* hexagonal TaB<sub>2</sub> [P6/mmm, No. 191], added Ag atom, B-site kick-out, with the displaced B kept in the cell: r2SCAN meta-GGA local magnetic moment on Ag 0 μB, defect relaxation volume 26.4 Å3, minimum Ag-B distance 2.03 Å, minimum Ag-Ta distance 2.61 Å